Within hybrid DFT (HSE06), V_O + H near the interface of a-Al2O3 on a-InGaZn4O7 (within non-crystalline Al2O3, 0.4 Å from interface no. 2) (remark: one site in one model; a nearby site is lower; a lower state of another sort isn't counted; includes a wider rearrangement of the stack; an unsure charge correction; a lower structure may be missing; the passivant doesn't stay bonded at the defect; not checked against measurements) is found to have a hydrogen binding energy with respect to interstitial H 4.5 Å into amorphous Al2O3 (positive = bound), Fermi level at the valence-band maximum of amorphous InGaZn4O7 of 0.70 eV and a H dissociation energy to interstitial H 4.5 Å into a-Al2O3, EF at the CBM of a-InGaZn4O7 of 0.70 eV.